## rock salt europium selenide
r2SCAN+rVV10 results
magnetic moment on the europium atom: 6.83 μ_B
magnetic moment on the selenium atom: -0.07 μ_B
lab value: ordered moment 6.96 μB (NaCl type, for Eu, extrapolated to 0 K)